Compound, Space group, System, Functional, Result
wurtzite AlN, P63mc, Ir on Al's site, DD-RSH-CAM, "distance from the Ir atom to its nearest neighbour, N (charge +2) 1.90 Å; displacement of the Ir atom from the lattice site (charge +2) 0.16 Å; distance from the Ir atom to its nearest neighbour, N (charge +1) 1.98 Å; displacement of the Ir atom from the lattice site (charge +1) 0.19 Å; distance from the Ir atom to its nearest neighbour, N (charge 0) 2.05 Å; displacement of the Ir atom from the lattice site (charge 0) 0.13 Å"
alpha-Si3N4, -, "iridium replacing silicon, 6c Wyckoff site, 4 N neighbors, mean distance 1.74 Å", DD-RSH-CAM, "distance from the Ir atom to its nearest neighbour, N (charge -1) 1.87 Å; displacement of the Ir atom from the lattice site (charge -1) 0.41 Å; distance from the Ir atom to its nearest neighbour, N (charge -2) 2.00 Å; displacement of the Ir atom from the lattice site (charge -2) 0.45 Å; distance from the Ir atom to its nearest neighbour, N (charge -3) 2.00 Å; displacement of the Ir atom from the lattice site (charge -3) 0.60 Å"